Calculated properties

| Crystal | Case | Functional | avg. NN distance rNN [angstrom] | z_max − z_min of the slab's atomic positions [angstrom] | min. internuclear distance [angstrom] |
|---|---|---|---|---|---|
| monoclinic Ag₂Te | (0 0 1) facet, 3.8 Å film | GGA-PBEsol | 2.641 | 1.586 | 2.641 |